Computed values

| crystal | space group | case | theory | remark | result |
|---|---|---|---|---|---|
| alpha-quartz SiO2 | P3221 | Hf on Si's site next to S on O's site, charge -1, spin 1/2, about C1 symmetry, nucleus: Si with 3 O at 1.64 to 1.66 Å and 1 S at 2.06 Å, 3.03 Å from the atom with the most spin | DD-PBE0 on HSE06 geometries | this charge is never the stable one; the isotropic part lacks core polarization | Fermi-contact hyperfine coupling a for silicon-29 -20.4 MHz; axial spin-dipolar term b of the ²⁹Si A-tensor (A∥ = a_iso + 2b) -13.0 MHz |
| gas-phase protolysis Ti(N(CH3)2)3Cp + N2H4 → Ti(N(CH3)2)3(NH2NH) + CpH | - | - | PBE0-D3(BJ)//ωB97X-D3(BJ) | the same calculation in ωB97M-V missed its lab check on activation energies; part of the path wasn't followed, so the barrier may be higher | activation enthalpy ΔH‡ at 298 K for the singlet pathway from isolated reactants 62.9 kJ/mol |
| cubic diamond (C) | - | O_C-O_C pair, C2h, q = -2 | HSE06 at r2SCAN's lattice | - | mean O–C bond length over 2 bonds for the other of the two O atoms in the defect 1.357 angstrom; ⟨d(O–C)⟩ over 2 C neighbors of one of the defect's two O atoms 1.357 angstrom |
| In-Ga-Zn oxide (amorphous, 3:1:2 metal atomic ratio) | - | In atom (bonded to 4 O; 3.01 Å from the defect) at an O vacancy with one H 4.4 Å away (charge -1; as H on metal; the missing O was bonded to 3 In; the metals nearest to the vacant site are In at 1.5 Å, In at 2.2 Å, Ga at 2.5 Å, In at 2.7 Å and In at 3.5 Å) | LAK on r2SCAN geometries | such values missed their lab check, which had only other elements; a learned potential made the glass; it may ionize in a larger cell; metals trap two of the electrons, and in HSE06 such forms are almost never as stable as charge +1; includes a lasting rearrangement of the glass | ¹¹⁵In NQCC (C_Q) 238 MHz |
| B-Nb2O5 | - | Fe_i defect | r2SCAN with HSE06 band edges | a lower state may be missing; less sure for a partly filled d or f shell; a charge may not be stable; the host's gap is unsure | charge-state transition level (+4/+3) referenced to the VBM 1.29 eV; charge-state transition level (+4/+3) under the CBM 2.77 eV |
| aqueous [Mn(C3H4N2)2(H2O)4]²⁺ | - | octahedral, sextet, ligand bound by 2 ring N, protonated at ring N ×2; ligand, in any protonation state: pyrazole | B3LYP-D4/C-PCM with 12 explicit outer waters | - | average Mn–N(ring) bond length 2.236 angstrom; mean Mn–O(water) bond distance 2.237 angstrom; number of hydrogen bonds donated to outer-sphere water molecules 10; count of accepted hydrogen bonds from outer-sphere water 3 |
| hexagonal La2O3 | P-3m1 | Hf_La-v_O pair, charge 0, spin 1/2, on the O site with 4 La at a mean 2.39 Å, about Cs symmetry, nucleus: Hf with 4 O at 2.04 to 2.19 Å, part of the defect, 3.49 Å from the atom with the most spin | PBEsol on HSE06 geometries | this charge is never the stable one | local spin population from Voronoi analysis 0.100 electrons |
| aqueous conversion of [Fe(H3SiO4)2(H2O)4] (octahedral, quintet, ligand bound by 2 O, protonated at O ×6) to [Fe(H3SiO4)2(H2O)2] (tetrahedral, quintet, ligand bound by 2 O, protonated at O ×6) | - | balanced by liquid water; ligand, in any protonation state: silicate | PBE0-D3(BJ)/SMD//B3LYP-D4 with no outer waters | not checked against measurements | standard-state Gibbs free energy change (25 °C) -13.2 kJ/mol |
| In-Ga-Zn oxide (amorphous, 5:1:3 metal atomic ratio) | - | O atom (bonded to 2 In and 2 Zn; 2.98 Å from the defect) at an O vacancy holding one H (charge -1; as H on metal; the missing O was bonded to 3 In and 1 Zn; nearest metals In at 2.0 Å, In at 2.0 Å, Zn at 2.3 Å, In at 2.5 Å and In at 3.7 Å) | DFT-r2SCAN | such values missed their lab check; a learned potential made the glass; it may ionize in a larger cell; metals trap two of the electrons, and in HSE06 such forms are almost never as stable as charge +1 | ¹⁷O quadrupole coupling C_Q (eQV_zz/h) 2.03 MHz; asymmetry parameter of the nuclear quadrupole interaction 0.63 |
| a-In-Ga-O (cation ratio In:Ga = 1:5) | - | O atom (neighbours Ga at 1.94 Å (which has 3 O), Ga at 1.94 Å (5 O), In at 2.12 Å (6 O); 3.54 Å from the defect) at an O vacancy (charge 0; the missing O was bonded to 3 Ga; nearest metals Ga at 1.9 Å, Ga at 2.2 Å, Ga at 2.4 Å, Ga at 2.6 Å and Ga at 3.9 Å) | r2SCAN with half a core hole | such values missed their lab check; a learned potential made the glass | O K-edge absorption onset shift relative to the same atom without the defect -0.32 eV; O K-edge XANES centroid shift (same atom, with defect minus without) 0.01 eV |
| amorphous In-Ga-Zn oxide (In:Ga:Zn = 1:3:6) | - | Zn atom (bonded to 4 O; 3.28 Å from the defect) at an O vacancy with one H 4.0 Å away (charge -1; as H on metal; the missing O was bonded to 2 Ga and 2 Zn; the metals nearest to the vacant site are Ga at 1.3 Å, Zn at 1.8 Å, Zn at 2.0 Å, Zn at 3.1 Å and Ga at 3.6 Å) | DFT-r2SCAN | not checked against measurements; a learned potential made the glass; metals trap two of the electrons, and in HSE06 such forms are almost never as stable as charge +1; includes a lasting rearrangement of the glass; without the cell's charged background, about 0.2 eV higher per unit of positive charge; with the core hole its sign may differ | Zn 1s XPS binding energy shift (initial-state approximation) referenced to the mean of all Zn sites in the defect-free film -0.61 eV; change in the atom's initial-state Zn 1s binding energy on introducing the defect 0.24 eV |
| PH3 on a GaAs(100)-(2×2) surface terminated by As-S heterodimers | - | not dissociated, surface concentration 0.78E14 cm-2 | r2SCAN+rVV10 | a bond of the surface opens | min. d(P–As), adsorbate P to surface As 2.29 angstrom; largest change in phosphorus-hydrogen bond length on adsorption -0.012 angstrom |